1. C12H13N3O5 (P-1): HSE06 calculated band gap 4.1 eV
2. manganese cobalt platinum nitride (Mn2CoPtN) (P4/mmm): r2SCAN calculated band gap 0.0 eV